{"formula": "HfZrO4", "sg": "#7", "case": "Sr substitutional on Hf, polar orthorhombic phase, Hf and Zr in alternate (001) planes, charge -1, spin 1/2, about C1 symmetry, nucleus: Hf with 7 O at 2.04 to 2.25 Å, 3.15 Å from the atom with the most spin", "xc": "hybrid DFT (HSE06)", "remark": "this charge is never the stable one; the isotropic part lacks core polarization", "¹⁷⁷Hf isotropic hyperfine parameter a_iso [MHz]": -6.11, "axial part (A∥ − A_iso)/2 of the ¹⁷⁷Hf hyperfine tensor [MHz]": -0.26}
{"formula": "hafnon (HfSiO4)", "case": "complex formed by a N substitutional on O and an Al substitutional on Si, charge +1, spin 1/2, about C1 symmetry, nucleus: Hf with 7 O at 2.01 to 2.43 Å and 1 N at 2.15 Å, 2.15 Å from the atom with the most spin", "xc": "PBEsol on HSE06 geometries", "remark": "this charge is never the stable one; the isotropic part lacks core polarization", "¹⁷⁷Hf isotropic hyperfine parameter a_iso [MHz]": -12.2, "axial part (A∥ − A_iso)/2 of the ¹⁷⁷Hf hyperfine tensor [MHz]": -0.60}
{"formula": "m-HfO2", "case": "complex formed by a Sr substitutional on Hf and a N substitutional on O, charge +2, spin 1/2, on the O site with 3 Hf at a mean 2.08 Å, about C1 symmetry, nucleus: Hf with 7 O at 2.02 to 2.24 Å and 1 N at 2.56 Å, 2.56 Å from the atom with the most spin", "xc": "r2SCAN on HSE06 geometries", "remark": "the isotropic part lacks core polarization", "¹⁷⁷Hf isotropic hyperfine parameter a_iso [MHz]": 14.1, "axial part (A∥ − A_iso)/2 of the ¹⁷⁷Hf hyperfine tensor [MHz]": 0.90}
{"formula": "wurtzite AlN", "sg": "P63mc", "case": "Hf on Al's site next to Hf on Al's site, charge +1, spin 1/2, about Cs symmetry, nucleus: Hf with 4 N at 2.03 to 2.08 Å, part of the defect and with the most spin, mean of 2 alike", "xc": "r2SCAN on HSE06 geometries", "remark": "hardly checked against measurements for such a metal; the orbital term is left out, and may be large; the isotropic part lacks core polarization", "¹⁷⁷Hf isotropic hyperfine parameter a_iso [MHz]": 52.6, "axial part (A∥ − A_iso)/2 of the ¹⁷⁷Hf hyperfine tensor [MHz]": 24.6}